DFT results

Pb5Sn2S7 (P-1); DFT (PBEsol); lowest optical phonon at the zone centre (negative if imaginary): -49.65 cm⁻¹
AgInSe<sub>2</sub> (silver indium selenide) (R-3m, no. 166), point defect Mn<sub>Ag</sub>, 25% Mn; PBEsol+DMFT; largest lasting moment of a d shell in the paramagnet: 4.788 μB; largest instantaneous moment of a d shell: 4.812 μB
β-RbCrCl3 (C2/m), (110) surface, 12.0 Å film; PBEsol+DMFT (remark: not the ground state); largest lasting moment of a d shell in the paramagnet: 3.946 μB; largest instantaneous moment of a d shell: 3.997 μB
Ca<sub>2</sub>Zn<sub>3</sub>InGa<sub>4</sub> (P-4m2, no. 115), neutral point defect H<sub>i</sub>, 30-atom cell; DFT (r2SCAN); density of states within about 0.4 eV of the Fermi level: 0.267 states/eV per atom
CaTiF<sub>6</sub> (calcium hexafluorotitanate) (Fm-3m, no. 225); HISS; calculated smallest direct gap: 8.177 eV
Zr<sub>2</sub>Nb, thin (100)-oriented layer, about 8 Å thick, with Ta for the outermost Nb; DFT-LDA; density of states within about 0.2 eV of the Fermi level: 1.490 states/eV per atom
MgCdZn2Se4 (Cm), As substituting for Se (next to 1 Cd, 1 Mg and 2 Zn), 1 in 16; DFT (r2SCAN); lattice constant a: 13.69 Å; lattice constant b: 4.125 Å; lattice constant c: 7.184 Å; mean distance from the doped site to its 4 nearest neighbours: 2.494 Å; change in volume per atom: -0.014 %
FePdNi<sub>3</sub> (P-1, no. 2); DFT-LDA (remark: doubtful: it includes the strain energy of another functional's geometry); formation energy: 0.02 eV per atom
YScAuAg (P4mm, no. 99); PET-OMAD-S (machine-learned potential); shear modulus (Hill average): 32.40 GPa; Young's modulus (Hill average): 86.30 GPa; elastic constant C11: 113.3 GPa; elastic constant C12: 69.96 GPa; elastic constant C13: 70.53 GPa; elastic constant C33: 121.0 GPa
Ti<sub>8</sub>Fe<sub>3</sub>CoIn<sub>4</sub> (P1, no. 1); DFT (PBEsol); formation energy: -0.29 eV per atom
SrIn<sub>2</sub>I<sub>4</sub> (C2/m, no. 12), (001) facet, 16.4 Å film; DFT (r2SCAN); ionization energy: 5.66 eV
HfPdGe (Pnma); DFT-LDA; calculated band gap: 0.00 eV